First-principles data

BEEF-vdW gives Y2PbTe4(001) in C2/m, monoclinic (6.8 Å film) a calculated Eg^dir of 0.559 eV.
HSE06 predicts that w-boron nitride has an a-axis lattice constant of 2.535 angstrom and a unit-cell edge length c of 4.191 angstrom. In experiments on BN (P63mc), a = 2.54 Å (wurtzite, powder, X-ray diffraction).
SOGGA predicts that LaScNi2Ga2(10-10) in P-3m1, trigonal (14.7 Å film) (remark: doubtful: the cells may differ in a second way, such as a distortion that only some of them made, so their differences needn't come from the stated change) has a work function of 3.58 eV.
HSE06 gives LiNbIrAl(110) in F-43m, cubic (6.5 Å film) a calculated electronic band gap of 0.00 eV.
RS-DDH gives ordered Si0.25Ge0.75O2 in P-4, tetragonal a calculated electronic band gap of 8.28 eV.
HSE06 predicts that a two-dimensional structure of Zr4SnSe10 has an electron affinity of 5.24 eV.
HSE06 predicts that a neutral native Se interstitial in ordered Cd0.625Zn0.375Se0.25Te0.75 in R3m, rhombohedral (48-atom cell) has a calculated largest energy gap near the Fermi level of 1.185 eV and a calculated energy gap between occupied and unoccupied states of 1.185 eV.
PET-MAD-S 1.6+D3(BJ) (machine-learned potential) gives a sheet of YPSe4 in P-1 (1 layer) an energy of cleavage of 0.28 J m⁻².
r2SCAN predicts that CaZnPb(10-10) in P63mc, hexagonal (12.2 Å film) has a N(E) within ~0.2 eV of EF of 0.398 states/eV per atom.
TASK gives Pd2Ni(100) in C2/m, monoclinic (9.8 Å film) a N(E) within ~0.2 eV of EF of 1.236 states/eV per atom, a degree of spin polarisation around EF of -81.32 % and a highest spin magnetic moment among all atomic sites of 1.058 Bohr magnetons.
r2SCAN predicts that a neutral vacant Pt site (site 4 of 5) in ordered PtS0.8SeTe0.2 in P3m1, trigonal (45-atom cell, from the pure elements) (remark: doubtful: it includes the strain energy of another functional's geometry) has a defect formation enthalpy ΔHf of 3.41 eV.
mBEEF gives Ga on the Ge site in indium germanate in Fd-3m, cubic (1 in 8) a calculated largest energy gap near the Fermi level of 1.949 eV and a calculated energy gap between occupied and unoccupied states of 0.000 eV. When undoped In2Ge2O7 (C2/m) is measured, the band gap is 4.43 eV.
PBEsol gives the (010) surface of TeO2 in Fdd2 (10.6 Å film) an ionization potential (IP) of 5.98 eV.
r2SCAN predicts that TiWN in I41md has an a-axis lattice constant of 4.240 angstrom and a unit-cell edge length c of 7.941 angstrom.
PBEsol predicts that Fe3Pt2Ni5(110) in P4/mmm, tetragonal (7.3 Å film) has a surface energy γ of 2.42 J m⁻².
vdW-DF3-opt1 gives a neutral native F interstitial in K3ZnF6 in I4/m, tetragonal (30-atom cell) a N(E) within ~0.4 eV of EF of 0.520 states/eV per atom.
PBEsol gives CaPtP in Pmc21, orthorhombic a volume per atom of 19.3 A^3/atom.
HSE06 gives magnesium indium selenide in I-42m, tetragonal a calculated electronic band gap of 1.99 eV.
LDA predicts that Hg on the In site in HfIn2 in P4/mmm, tetragonal (1 in 16) has a N(E) within ~0.4 eV of EF of 0.719 states/eV per atom.
PET-MAD-S 1.6 (machine-learned potential) predicts that Zr3RhN in Cmcm, orthorhombic has an E_f of -1.23 eV/atom.
PBEsol predicts that barium titanium selenide(11-20) in P3m1, trigonal (4.5 Å film) has a nearest-neighbor distance averaged over all atoms of 2.505 angstrom, a distance between the top and bottom atomic planes of the slab of 5.018 angstrom and a minimum atomic pair distance r_min of 2.285 angstrom.
PBEsol predicts that substitutional Zn (site 3 of 4) in manganese in I-43m, cubic (1 in 29) (remark: doubtful) has an a-axis lattice constant of 8.514 angstrom.
PBEsol gives BiAsS3(001) in Pnma, orthorhombic (13.0 Å film) an ionization potential (IP) of 5.36 eV.
BLYP gives neutral antisite Cd on the Sn sublattice in Cd3Sn3WO12 in R3, rhombohedral (38-atom cell, from the pure elements) (remark: doubtful: it includes the strain energy of another functional's geometry) a defect formation enthalpy ΔHf of 3.84 eV.